Simulation summary

MgCo2Ge2 in I4/mmm by r²SCAN => 450 nm reflectance 39 %, 550 nm reflectance 36 %, 633 nm reflectance 51 %, 650 nm reflectance 54 %